Simulation summary

formula; case; method; remark; segregation energy from a substitutional site in bulk Ru (negative if bound) [eV]
Zn solute at the Σ7(21-30)[0001] STGB in hcp Ru; substituting for Ru 2.7 Å from the boundary plane, one solute atom per 0.61 nm²; DFT (r2SCAN); this method missed its lab check; -0.50